Calculated properties

compound	space group	case	theory	result
Ca4Ga3Te	Cmcm, No. 63	-	r2SCAN, from the Fermi surface	average plasma frequency 2.71 eV
K2Te3	C2/c	gap: HSE06, wavelength: 589, thickness: 500	r2SCAN with independent particles and HSE06's gap, at long wavelengths	n(0) (IPA) 2.80; long-wavelength birefringence in the independent-particle approximation 1.436